{"formula": "Mo₃Al", "sg": "Pm-3n", "case": "vacancy-mediated calcium diffusion, substituting for Mo, as a complex with a vacant Mo site", "xc": "RPBE on r2SCAN geometries", "remark": "the same calculation in r2SCAN missed its lab check; an upper bound", "diffusion activation energy at constant vacancy concentration [eV]": 2.49}
{"formula": "Ta₂AlC", "sg": "P6₃/mmc", "case": "one N atom captured by the C monovacancy, nearest neighbors of N: 6 Ta", "xc": "r²SCAN", "remark": "not checked against measurements", "interstitial N–vacancy binding energy without zero-point correction (positive = attractive) [eV]": 0.98, "ZPE-corrected binding energy of interstitial nitrogen to the vacancy (positive for attraction) [eV]": 0.99}
{"formula": "pristine Co(0001)", "case": "Ga atom (bonded to 3 C, and to 3 Co of the surface) of intact adsorbed GaEt3, adsorbed at a surface density of 1.19 × 10¹⁴ per cm²", "xc": "r2SCAN+rVV10", "remark": "at best metastable, as a reacted form is lower", "shortest Ga-C bond distance [angstrom]": 2.00, "distance from Ga to its farthest bonded C neighbor [angstrom]": 2.05, "shortest Ga(adsorbate)–Co(surface) bond length [angstrom]": 2.56, "Ga-Co bond length to surface (max) [angstrom]": 2.58, "height h above the top non-H atom of the adsorbate-free slab [angstrom]": 2.2}
{"formula": "shorted capacitor of polar (Pca21) Hf0.5Zr0.5O2 (001) on Ti-ended TiN(111) and under Ta(110)", "case": "8 cation planes thick, ordered alloy, rock-salt TiN and bcc Ta strained to fit the film, abrupt single-domain model, polarization counted from cubic fluorite, polarized away from the top interface, planes counted from the interface that the polarization points away from", "xc": "r2SCAN+rVV10", "remark": "not checked against measurements; the film became distorted at an interface", "layer-resolved out-of-plane cation–anion polar shift (cation layer 2) [angstrom]": 0.25, "layer-resolved out-of-plane cation–anion polar shift (cation layer 3) [angstrom]": 0.26, "layer-resolved out-of-plane cation–anion polar shift (cation layer 4) [angstrom]": 0.26, "layer-resolved out-of-plane cation–anion polar shift (cation layer 5) [angstrom]": 0.26, "layer-resolved out-of-plane cation–anion polar shift (cation layer 6) [angstrom]": 0.26, "layer-resolved out-of-plane cation–anion polar shift (cation layer 7) [angstrom]": 0.17}